| formula | symmetry | case | theory | result |
|---|---|---|---|---|
| ordered RuSe0.5S1.5 | R-3 | temperature: 600, bands: hse06, carriers: electrons, doping: 19 | AMSET without the carriers' screening of phonons (r2SCAN's bands fitted to HSE06's, with spin-orbit coupling) | μ_e (AMSET, 600 K) 179 cm²/(V s); second-best-axis μ_n at 600 K computed with AMSET 176 cm²/(V s); Fröhlich scattering fraction for electrons in the impurity-free crystal at 600 K 99 %; electron POP scattering rate at 600 K (undoped crystal) 24.8 per ps; μ_e (n = 10¹⁹ cm⁻³, 600 K, AMSET) 129 cm²/(V s); n-type electrical conductivity from AMSET at a carrier density of 10¹⁹ cm⁻³ and T = 600 K 207 S/cm |
| BeP4Si2Zn | I-4 | - | AMSET without the carriers' screening of phonons (r2SCAN's bands fitted to HSE06's, with spin-orbit coupling) | μ_e (AMSET, 600 K) 189 cm²/(V s); (S²σ)_max (n-type, T = 600 K, AMSET) 54.1 μW/(cm K²); Seebeck coefficient calculated with AMSET at 600 K and an electron concentration of 10¹⁹ cm⁻³ -392 μV/K; maximum n-type thermoelectric figure of merit at 600 K for an assumed κ_L 1.57; second-best-axis μ_n at 600 K computed with AMSET 181 cm²/(V s); electron POP scattering rate at 600 K (undoped crystal) 20.5 per ps |
| rock salt CaTe | Fm-3m | - | AMSET without the carriers' screening of phonons (r2SCAN's bands fitted to HSE06's, with spin-orbit coupling) | μ_e (AMSET, 600 K) 23 cm²/(V s); (S²σ)_max (n-type, T = 600 K, AMSET) 12.0 μW/(cm K²); Seebeck coefficient calculated with AMSET at 600 K and an electron concentration of 10¹⁹ cm⁻³ -371 μV/K; maximum n-type thermoelectric figure of merit at 600 K for an assumed κ_L 0.48; second-best-axis μ_n at 600 K computed with AMSET 23 cm²/(V s); electron POP scattering rate at 600 K (undoped crystal) 208.7 per ps |
| MgHgTe2 | I-42d | temperature: 600, bands: hse06, carriers: electrons, doping: 19 | AMSET without the carriers' screening of phonons (r2SCAN's bands fitted to HSE06's, with spin-orbit coupling) | μ_e (AMSET, 600 K) 103 cm²/(V s); second-best-axis μ_n at 600 K computed with AMSET 103 cm²/(V s); Fröhlich scattering fraction for electrons in the impurity-free crystal at 600 K 97 %; electron POP scattering rate at 600 K (undoped crystal) 112.1 per ps; μ_e (n = 10¹⁹ cm⁻³, 600 K, AMSET) 84 cm²/(V s); n-type electrical conductivity from AMSET at a carrier density of 10¹⁹ cm⁻³ and T = 600 K 135 S/cm |
| BiInS3 | P2_1/m | - | AMSET without the carriers' screening of phonons (r2SCAN's bands fitted to HSE06's, with spin-orbit coupling) | μ_e (AMSET, 600 K) 18 cm²/(V s); (S²σ)_max (n-type, T = 600 K, AMSET) 3.1 μW/(cm K²); Seebeck coefficient calculated with AMSET at 600 K and an electron concentration of 10¹⁹ cm⁻³ -284 μV/K; maximum n-type thermoelectric figure of merit at 600 K for an assumed κ_L 0.17; second-best-axis μ_n at 600 K computed with AMSET 15 cm²/(V s); electron POP scattering rate at 600 K (undoped crystal) 195.1 per ps |
| BiS6Sb3 | P2_1/m | - | AMSET without the carriers' screening of phonons (r2SCAN's bands fitted to HSE06's, with spin-orbit coupling) | μ_e (AMSET, 600 K) 13 cm²/(V s); (S²σ)_max (n-type, T = 600 K, AMSET) 2.8 μW/(cm K²); Seebeck coefficient calculated with AMSET at 600 K and an electron concentration of 10¹⁹ cm⁻³ -302 μV/K; maximum n-type thermoelectric figure of merit at 600 K for an assumed κ_L 0.15; second-best-axis μ_n at 600 K computed with AMSET 11 cm²/(V s); electron POP scattering rate at 600 K (undoped crystal) 253.9 per ps |
| BeHg2Te3 | Cmc2_1 | - | AMSET without the carriers' screening of phonons (r2SCAN's bands fitted to HSE06's, with spin-orbit coupling) | μ_e (AMSET, 600 K) 275 cm²/(V s); Seebeck coefficient calculated with AMSET at 600 K and an electron concentration of 10¹⁹ cm⁻³ -122 μV/K; second-best-axis μ_n at 600 K computed with AMSET 270 cm²/(V s); electron POP scattering rate at 600 K (undoped crystal) 55.3 per ps; Fröhlich scattering fraction for electrons in the impurity-free crystal at 600 K 96 %; n-type electrical conductivity from AMSET at a carrier density of 10¹⁹ cm⁻³ and T = 600 K 272 S/cm |
| Se4Tl3V | I-43m | - | AMSET without the carriers' screening of phonons (r2SCAN's bands fitted to HSE06's, with spin-orbit coupling) | μ_e (AMSET, 600 K) 1 cm²/(V s); (S²σ)_max (n-type, T = 600 K, AMSET) 7.0 μW/(cm K²); Seebeck coefficient calculated with AMSET at 600 K and an electron concentration of 10¹⁹ cm⁻³ -588 μV/K; maximum n-type thermoelectric figure of merit at 600 K for an assumed κ_L 0.36; second-best-axis μ_n at 600 K computed with AMSET 1 cm²/(V s); electron POP scattering rate at 600 K (undoped crystal) 586.9 per ps |
| BiIrSe | P213 | - | AMSET without the carriers' screening of phonons (r2SCAN's bands fitted to HSE06's, with spin-orbit coupling) | μ_e (AMSET, 600 K) 80 cm²/(V s); Seebeck coefficient calculated with AMSET at 600 K and an electron concentration of 10¹⁹ cm⁻³ -426 μV/K; second-best-axis μ_n at 600 K computed with AMSET 80 cm²/(V s); electron POP scattering rate at 600 K (undoped crystal) 31.1 per ps; Fröhlich scattering fraction for electrons in the impurity-free crystal at 600 K 88 %; n-type electrical conductivity from AMSET at a carrier density of 10¹⁹ cm⁻³ and T = 600 K 108 S/cm |
| HfSe2 | P-3m1 | temperature: 600, bands: hse06, carriers: electrons, doping: 19 | AMSET without the carriers' screening of phonons (r2SCAN's bands fitted to HSE06's, with spin-orbit coupling) | μ_e (AMSET, 600 K) 15 cm²/(V s); second-best-axis μ_n at 600 K computed with AMSET 21 cm²/(V s); Fröhlich scattering fraction for electrons in the impurity-free crystal at 600 K 96 %; electron POP scattering rate at 600 K (undoped crystal) 227.9 per ps; μ_e (n = 10¹⁹ cm⁻³, 600 K, AMSET) 14 cm²/(V s); n-type electrical conductivity from AMSET at a carrier density of 10¹⁹ cm⁻³ and T = 600 K 23 S/cm |
| MgZn2S3 | Cmc21 | - | AMSET without the carriers' screening of phonons (r2SCAN's bands fitted to HSE06's, with spin-orbit coupling) | μ_e (AMSET, 600 K) 60 cm²/(V s); (S²σ)_max (n-type, T = 600 K, AMSET) 3.2 μW/(cm K²); Seebeck coefficient calculated with AMSET at 600 K and an electron concentration of 10¹⁹ cm⁻³ -201 μV/K; maximum n-type thermoelectric figure of merit at 600 K for an assumed κ_L 0.17; second-best-axis μ_n at 600 K computed with AMSET 61 cm²/(V s); electron POP scattering rate at 600 K (undoped crystal) 114.6 per ps |
| stannite-type Cu2MgS4Sn | - | - | AMSET without the carriers' screening of phonons (r2SCAN's bands fitted to HSE06's, with spin-orbit coupling) | μ_e (AMSET, 600 K) 125 cm²/(V s); (S²σ)_max (n-type, T = 600 K, AMSET) 6.1 μW/(cm K²); Seebeck coefficient calculated with AMSET at 600 K and an electron concentration of 10¹⁹ cm⁻³ -206 μV/K; maximum n-type thermoelectric figure of merit at 600 K for an assumed κ_L 0.30; second-best-axis μ_n at 600 K computed with AMSET 118 cm²/(V s); electron POP scattering rate at 600 K (undoped crystal) 49.5 per ps |
| As4BeSi2Zn | I-4 | - | AMSET without the carriers' screening of phonons (r2SCAN's bands fitted to HSE06's, with spin-orbit coupling) | μ_e (AMSET, 600 K) 222 cm²/(V s); (S²σ)_max (n-type, T = 600 K, AMSET) 60.3 μW/(cm K²); Seebeck coefficient calculated with AMSET at 600 K and an electron concentration of 10¹⁹ cm⁻³ -392 μV/K; maximum n-type thermoelectric figure of merit at 600 K for an assumed κ_L 1.73; second-best-axis μ_n at 600 K computed with AMSET 210 cm²/(V s); electron POP scattering rate at 600 K (undoped crystal) 18.3 per ps |
| ordered MgTe0.8S0.2 | I-4m2 | - | AMSET without the carriers' screening of phonons (r2SCAN's bands fitted to HSE06's, with spin-orbit coupling) | μ_e (AMSET, 600 K) 45 cm²/(V s); (S²σ)_max (n-type, T = 600 K, AMSET) 2.3 μW/(cm K²); Seebeck coefficient calculated with AMSET at 600 K and an electron concentration of 10¹⁹ cm⁻³ -207 μV/K; maximum n-type thermoelectric figure of merit at 600 K for an assumed κ_L 0.13; second-best-axis μ_n at 600 K computed with AMSET 47 cm²/(V s); electron POP scattering rate at 600 K (undoped crystal) 125.9 per ps |
| OsSbTe | P21/c | - | AMSET without the carriers' screening of phonons (r2SCAN's bands fitted to HSE06's, with spin-orbit coupling) | μ_e (AMSET, 600 K) 7 cm²/(V s); (S²σ)_max (n-type, T = 600 K, AMSET) 16.6 μW/(cm K²); Seebeck coefficient calculated with AMSET at 600 K and an electron concentration of 10¹⁹ cm⁻³ -475 μV/K; maximum n-type thermoelectric figure of merit at 600 K for an assumed κ_L 0.51; second-best-axis μ_n at 600 K computed with AMSET 5 cm²/(V s); electron POP scattering rate at 600 K (undoped crystal) 108.4 per ps |
| ordered Mg0.5Cd0.5Te | I-42d | temperature: 600, bands: hse06, carriers: electrons, doping: 19 | AMSET without the carriers' screening of phonons (r2SCAN's bands fitted to HSE06's, with spin-orbit coupling) | μ_e (AMSET, 600 K) 103 cm²/(V s); second-best-axis μ_n at 600 K computed with AMSET 102 cm²/(V s); Fröhlich scattering fraction for electrons in the impurity-free crystal at 600 K 96 %; electron POP scattering rate at 600 K (undoped crystal) 95.1 per ps; μ_e (n = 10¹⁹ cm⁻³, 600 K, AMSET) 80 cm²/(V s); n-type electrical conductivity from AMSET at a carrier density of 10¹⁹ cm⁻³ and T = 600 K 127 S/cm |